Calculated properties

According to GGA-PBEsol, Si interface diffusion at the W(110) ∥ TiN(111) CSL interface (N termination) (14:13 heterointerface supercell, azimuthal angle 0.8°, misfit strain of 0.8% and -2.2% accommodated in TiN) (remark: the same calculation in r2SCAN missed its lab check; an idealized interface) has a migration barrier of the Si_W–V_W complex in the [1̄11] direction of 2.87 eV and a migration barrier of the Si_W–V_W complex in the [11̄2] direction of 2.87 eV.